| compound | space group | theory | result |
|---|---|---|---|
| AlB2-type TiB2 | P6/mmm | PBE | density of electronic states g(E) within roughly 0.2 eV on either side of the Fermi level 0.131 states/eV per atom |
| SbBN<sub>2</sub> | R3m | MS2 | density of electronic states g(E) within roughly 0.2 eV on either side of the Fermi level 0.225 states/eV per atom; average Fermi velocity 5.069 10⁵ m/s |